Simulation summary

compound & system & functional & remark & result \\
\hline
(2×1) Si(100) with F on every dimer atom, one each & etch step (*Si)SiF3 + F(g) → *Si• + SiF4(g) (F• breaking the last Si-Si back bond; once the site has reacted with 2 F2), 1.18 nm² slab cell & rev-vdW-DF2//r2SCAN+rVV10 & not checked against measurements & overall reaction energy, separated reactants to separated products -4.55 eV \\
amorphous InGaZnO4 & reaction Zn-O + HF → Zn-F + H-O of one molecule with one Zn-O bond, at one 2.08 Å bond picked as typical, with the attacked Zn bonded to 5 O, and the leaving O to 3 Zn and 1 In at angles of 86°, 110° and 116° to the bond & PBE0-D3(BJ) on r2SCAN+rVV10 geometries & the same calculation in r2SCAN+rVV10 missed its lab check on reaction energies; a learned potential made the glass; other bonds change too; the search is unsure in glasses with a metal; the molecule falls apart with no barrier & reaction energy relative to the gas-phase molecule and the pristine glass (negative = exothermic) -0.36 eV \\
the reaction CNH* → NH* + C* on Si-terminated MnP-type RhSi(011) (axes b < a < c) & - & rev-vdW-DF2 & not checked against measurements & reaction energy with each species adsorbed separately 1.35 eV \\
dissociation of adsorbed NHNH into adsorbed NHN and H on Ni(111) & - & RPBE//rev-vdW-DF2 & not checked against measurements & reaction energy with each species adsorbed separately -0.25 eV \\
surface reaction cyclo[C(CH$_2$CH$_3$)CH$_2$CH$_2$CH$_2$CHCH](ads) → cyclo[C(CH$_2$CH$_3$)CH$_2$CH$_2$CHCHCH](ads) + H(ads) on Mo(321) & - & rev-vdW-DF2 & not checked against measurements & reaction energy with each species adsorbed separately -0.46 eV \\
the reaction NH* + O* → OH* + N* on Ru(0001) & - & optB88-vdW//rev-vdW-DF2 & not checked against measurements & reaction energy with each species adsorbed separately 0.56 eV \\
the reaction SiHN(C(CH3)(NCH3))(CH3)* → SiN(C(CH3)(NCH3))(CH3)* + H* on Rh(111) & - & rev-vdW-DF2 & not checked against measurements & reaction energy with each species adsorbed separately -0.19 eV \\
the reaction CCC* → C2* + C* on Al/Ni-terminated NiAl(110) & - & rev-vdW-DF2 & not checked against measurements & reaction energy with each species adsorbed separately -0.39 eV \\
Cu$_2$O (111) surface, no adsorbates & ligand transfer O* + NbF5 → O-NbF4* + F*, which hands F to a top Cu atom (originally bonded to 1 O), 1.24 nm² slab cell & r2SCAN+rVV10 & not checked against measurements; other bonds change too & reaction energy relative to the separated reactants, at the most favorable site found -2.02 eV \\
dissociation of adsorbed C$_2$H$_4$ into adsorbed CH$_2$CH and H on Co(0001) & - & optB88-vdW//rev-vdW-DF2 & not checked against measurements & reaction energy with each species adsorbed separately 0.08 eV \\
the reaction SiH4* + Cl* → SiH3* + HCl* on Si-terminated ZrSi2(021) (axes c < a < b) & - & rev-vdW-DF2 & not checked against measurements & reaction energy with each species adsorbed separately 0.65 eV \\
the reaction CH4* → CH3* + H* on Pt(111) & - & rev-vdW-DF2 & not checked against measurements & reaction energy with each species adsorbed separately -0.12 eV \\
the reaction BC* → B* + C* on Si-terminated tetragonal WSi2(112) & - & r2SCAN+rVV10//rev-vdW-DF2 & not checked against measurements; an adsorbed atom has sunk below the surface; the surface itself rearranges & reaction energy with each species adsorbed separately 1.00 eV \\
bond scission in adsorbed SiHI yielding SiI* + H* on the Si/Ti-terminated (131) plane of the C54 polymorph of TiSi$_2$ (Miller indices for a < b < c) & - & r2SCAN+rVV10//rev-vdW-DF2 & not checked against measurements; the surface itself rearranges & reaction energy with each species adsorbed separately 0.67 eV \\
clean (110) surface of tungsten & reaction Ru(tmm)(CO)3 → C7H5O3Ru* + H* (by C-H scission; Ru(tmm)(CO)3 = tricarbonyl(trimethylenemethane)ruthenium) at a full inhibitor layer of butylphosphonic acid (bound by BuPO3H2 → PC4H10O3* + ½ H2; 5.4 per nm²), less one molecule per cell,, in-plane cell area 1.48 nm² & rev-vdW-DF2//r2SCAN+rVV10 & not checked against measurements; the reference layer relaxed to a lower form & reaction energy from the separated reactants to the adsorbed products 1.57 eV \\
SiO$_2$(101) (α-cristobalite, 4.9 Si-H/nm²) & reaction Si-H* + MoOCl4 → Si-(MoOCl4·H)*, in-plane cell area 1.63 nm² & optB88-vdW//r2SCAN+rVV10 & not checked against measurements & reaction energy from the separated reactants to the adsorbed products -0.53 eV \\